Within HSE06 hybrid DFT, wadeite-type O9Rb2Si3Ti is found to have a net magnetization of 0.0 μB per atom.
Within DFT (PBEsol), Ba2Pd (Pnma, orthorhombic) is found to have a frequency of the lowest-lying optic mode at the zone centre of 24 cm⁻¹, a highest zone-centre vibrational wavenumber excluding the longitudinal-optical (LO) shift of 97 cm⁻¹ and a vibrational frequency of barium moving in phase with its own copies of 67.6 cm⁻¹.
AcGe2Ir2 (P4/nmm, tetragonal) was studied in r2SCAN meta-GGA, where its electron-phonon resistivity at 300 K equals 51 micro-ohm cm.
Sr2Hf7O16 (R-3) was studied in r2SCAN meta-GGA, where its modulus of rigidity (G) equals 98 GPa and its tensile modulus equals 252 GPa.
Gd4Te7 (P-4m2, tetragonal) was studied in Boltzmann equation in r²SCAN+rVV10, where its fraction of the phonon thermal conductivity carried by interband tunneling at 300 K (r2SCAN BTE) equals 7.00 % and its average relative linewidth ⟨Γ/ω⟩ at 300 K from the r2SCAN phonon Boltzmann equation equals 1.10 %.
Within r2SCAN meta-GGA, Cs3O4Ta (Pmmn, orthorhombic) (without spin polarization) is found to have a computed smallest direct gap of 4.23 eV.
ordered Mg0.25Cd0.5Zn0.25Te (I-4, tetragonal) was studied in r²SCAN with the gap of HSE06, with independent particles, where its imaginary part of the film's refractive index at 248 nm equals 1.92 and its 248 nm refractive index (RI) of the film equals 3.09.
Within r²SCAN+rVV10, InSe3 (P1, triclinic) is found to have a lattice thermal conductivity along the most conductive direction at 300 K (BTE, r2SCAN) of 2.06 W/mK.
Within r²SCAN+U, HfSnO4 (P2/c) is found to have a mass density of 8.27 g/cm³ and an energy relative to competing phases of 29 meV per atom.
C2V5 (P-1, triclinic) was studied in r2SCAN meta-GGA, where its volume per atom equals 11 A^3/atom.
Mg3SSe2 (P-3m1, trigonal) was studied in r2SCAN meta-GGA, where its mass density equals 3.73 g/cm³, its energy relative to competing phases equals 19 meV per atom and its cohesive energy per atom equals 3.71 eV atom⁻¹.
Within G0W0@r²SCAN, with spin-orbit coupling where it matters, averaged at 300 K, over all directions, Ba5O21Si8 (C2/c, monoclinic) (start: r²SCAN, carriers: holes) (remark: or more) is found to have a G₀W₀ mean hole effective mass m_h* of 50 m_e.
double perovskite La2LiO6Ta was studied in r2SCAN meta-GGA, where its incompressibility equals 103 GPa.
Within strained cells' stresses (r²SCAN), RuSe2 (Pa-3) is found to have a P-wave modulus M as provided to AMSET of 287 GPa.
As2MnO6 (P-31m, trigonal) was studied in r²SCAN+U (remark: without scattering by spins), where its κ_L along a at 300 K (BTE, r2SCAN+U) equals 18.27 W/mK, its r2SCAN+U phonon thermal conductivity in the b direction at 300 K from the Boltzmann transport equation equals 18.27 W/mK, its c-axis lattice thermal conductivity at 300 K from the Boltzmann transport equation with r2SCAN+U equals 6.67 W/mK, its r2SCAN+U Boltzmann-transport lattice thermal conductivity κ_l along the highest-κ direction at 300 K equals 18.27 W/mK and its average lattice thermal conductivity of the isotopically pure crystal at 300 K (BTE, r2SCAN+U) equals 14.42 W/mK.
The (211) surface of V3Re (Fm-3m) was studied in r2SCAN meta-GGA, where its work function φ equals 4.1 eV.
Within r2SCAN meta-GGA, In2TeY2 (R-3m, rhombohedral) is found to have a color coordinate difference a* − b* of -12.4.
Within r2SCAN meta-GGA, the (102) face of ScSn4Tc (I4/mcm, tetragonal) is found to have a work function φ of 4.2 eV.
FeNi5 (Cmmm, orthorhombic) was studied in r2SCAN meta-GGA, where its maximum on-site magnetic moment equals 3.14 Bohr magnetons, its magnetization equals 1.20 T, its absolute DOS spin polarization at E_F equals 55 % and its energetic preference for ferromagnetism over the lowest-lying alternative ordering equals 56 meV per magnetic atom.
Mn2Co3Si (Cmmm) was studied in r2SCAN meta-GGA, where its maximum on-site magnetic moment equals 3.30 Bohr magnetons, its magnetization equals 1.59 T, its absolute DOS spin polarization at E_F equals 71 % and its energetic preference for ferromagnetism over the lowest-lying alternative ordering equals 41 meV per magnetic atom.
Within r²SCAN, of the electrons alone, at long wavelengths, AlS6Sm3 (Cmc21, orthorhombic) is found to have an optical anisotropy Δn of 0.054 and a refraction index of 2.399.
Within r²SCAN+rVV10, La2Rh2Zn (C2/c) is found to have a ΔH_f of -0.7 eV atom⁻¹.
Within DFT (PBEsol), Ca3Ga2Pd2 (Pbcm, orthorhombic) is found to have a net magnetization of 0.0 μB per atom.
Within r2SCAN meta-GGA, MgMnO3 ilmenite is found to have an incompressibility of 184 GPa.